| formula | space group | method | result | measured |
|---|---|---|---|---|
| K2Pb2O3 | I213 | DFT (r2SCAN) | density 5.95 g/cm³; energy above competing phases -55 meV/atom; cohesive energy 3.69 eV/atom | density 5.98 g/cm³ (cubic) |
| Si3P2 | C2/m | hybrid DFT (HSE06) | calculated least direct gap 1.69 eV | - |
| RbCaCl3 | R-3c | G0W0@r²SCAN (with r²SCAN's spin-orbit coupling added) | calculated least direct gap by G0W0 with spin-orbit coupling 8.51 eV; calculated excess of the least direct gap over the band gap by G0W0 with spin-orbit coupling 0.00 eV | - |
| GaPSeS3 | P21/c | r²SCAN+rVV10 | density-of-states mass of the electrons 1.93 mₑ; electron mass in the lightest direction 0.75 mₑ; electron mass in the heaviest direction 2.06 mₑ; electrons' distance to the next band at their edge 0.21 eV; density-of-states mass of the holes 2.31 mₑ; hole mass in the lightest direction 1.47 mₑ | - |